* InGaZnO₄ in the amorphous state, Ga atom (bonded to 4 O; 3.24 Å from the defect) at an O vacancy (charge 0; the missing O was bonded to 3 In and 1 Zn; nearest metals Zn at 1.6 Å, In at 2.0 Å, In at 2.3 Å, In at 2.5 Å and Zn at 3.0 Å): HSE06 on r²SCAN geometries (remark: such values missed their lab check; a learned potential made the glass) ⁷¹Ga quadrupole coupling C_Q (eQV_zz/h) -18.9 MHz